Calculated properties

Ba3TiSn2O9 (P-3m1) by SevenNet-l3i5 (machine-learned potential) => formation energy per atom -2.5 eV/atom
HfTaGe2Si2 (C2) by MACE-MPA-0 (machine-learned potential) => formation energy per atom -0.4 eV/atom
Zn2SeTe (P3m1) by DFT (PBE) => incompressibility 45 GPa
AlBNP (P3m1), biaxially strained by -2% in the (0001) plane by DFT-LDA (remark: without LO-TO splitting) => highest-frequency Γ mode without LO–TO splitting 889 cm-1
MoWTe4 (P-6m2) by HSE06 hybrid DFT => theoretical min. direct gap 1.171 eV
HfZrS3Se (P3m1), biaxially strained by +1.2% in the (0001) plane by MACE-MPA-0+D3(BJ) (machine-learned potential) => strain energy per atom 3.153 meV per atom, average in-plane stress (σxx + σyy)/2 (tensile > 0) 1.823 GPa
FeCoB2 (Pmn2_1), -3% strain applied along the [010] axis by DFT (PBEsol) => volume per atom 8 Å³ per atom
rutile germania, -1% strain applied along the [100] axis by HSE06+D3(BJ) => theoretical energy gap 3.6 eV; vs lab value: unstrained GeO2 (rutile, P42/mnm): band gap = 4.68 eV
Fe9PtSn2 (Cmmm) by DFT (PBEsol) => formation energy per atom 0.0 eV/atom
InGaAl2P4 (P-42m), -3.6% strain applied along the [001] axis by PET-OMAD-S (machine-learned potential) => volume per atom 21 Å³ per atom
ZrGe3O8 (C222) by DFT (PBE) => volume per atom 12 Å³ per atom
SbGa4PAs4 (Cm) by DFT (PBEsol) (remark: doubtful: it includes the strain energy of another functional's geometry) => formation energy per atom -0.1 eV/atom
zinc-blende SiGe by DFT (PBE) => longitudinal wave velocity of the polycrystalline aggregate 6.246 km/s, shear sound speed (polycrystalline) 3.838 km/s, Debye temperature derived from elastic moduli 450.7 K
Zn2SiGeP4 (Pc), biaxially strained by +2.4% in the (010) plane by DFT (PBEsol) => strain energy per atom 12.33 meV per atom, average in-plane stress (σxx + σyy)/2 (tensile > 0) 4.190 GPa
AlPO4 (I-4) by HSE06 hybrid DFT => theoretical energy gap 7.6 eV; vs lab value: AlPO4 (phase not stated): optical gap = 8.1 eV
Ge2As2Te5 (P-3m1), -1% strain applied along the [11-20] axis by rev-vdW-DF2 => theoretical energy gap 0.2 eV
potassium dithioferrate (KFeS2) (C2/c) by DFT (PBEsol) => theoretical min. direct gap 0.599 eV
Ga3Al4P2As5 (Cm), -3% biaxial strain in the (010) plane by HSE06@PBE => theoretical energy gap 1.5 eV
Ga3InSb4 (R3m) by DFT (PBEsol) (remark: doubtful: the cell isn't fully relaxed) => lowest zone-center optical phonon frequency (negative if imaginary) 34.25 cm-1
MgPb2Sn3S6 (P4/mmm) by PET-MAD-S 1.6 (machine-learned potential) => volume per atom 25 Å³ per atom
hexagonal close-packed cadmium, biaxially strained by +2% in the (0001) plane by AM05 (remark: without LO-TO splitting) => highest-frequency Γ mode without LO–TO splitting 131 cm-1
PdPt2Co3O6 (C2/m), biaxially strained by -1.2% in the (001) plane by DFT (PBEsol) => unit cell dimension a 4.807 angstrom, unit-cell edge length b 8.327 angstrom, unit cell dimension c 6.151 angstrom, theoretical density 10.75 g cm⁻³, nearest-neighbor distance averaged over all atoms 1.904 angstrom, smallest first-neighbour distance of platinum 1.986 angstrom
GeSi2O6 (C2), +2.4% biaxial strain in the (001) plane by SevenNet-l3i5 (machine-learned potential) => volume per atom 14 Å³ per atom
LiOH (P4/nmm), +1.5% uniaxial strain along [100], other dimensions held by GW (G0W0@PBE) => theoretical min. direct gap 7.429 eV
LaRuFe2O6 (R3) by r2SCAN meta-GGA (remark: doubtful: it includes the strain energy of another functional's geometry) => formation energy per atom -2.0 eV/atom
orthorhombic nickel germanide, +0.8% strain applied along the [100] axis by MACE-MPA-0 (machine-learned potential) => strain energy per atom 0.242 meV per atom, uniaxial stress σ (positive in tension) 0.717 GPa
Sc2In2GaN5 (R3m), +2% uniaxial strain along [0001] by DFT (PBEsol) => CBM effective mass 0.35 mₑ
MoVSe4 (Pc) by DFT (PBEsol) => density of states within about 0.4 eV of the Fermi energy 0.740 states/eV per atom, degree of spin polarisation around EF 23.75 %, max. atomic spin moment ms 1.223 μB
VSnPtSe6 (P3m1) by rev-vdW-DF2 => net magnetic moment μ 0.1 μB/atom
SnGe3O8 (Cmmm) by rigid-ion Morse (force field) => volume per atom 10 Å³ per atom
Ti2SiGe (Pmmm) by DFT (PBE) => density of states within about 0.2 eV of the Fermi energy 0.583 states/eV per atom
In2PSb (P3m1), +1.5% uniaxial strain along [0001] by DFT-LDA => volume per atom 29 Å³ per atom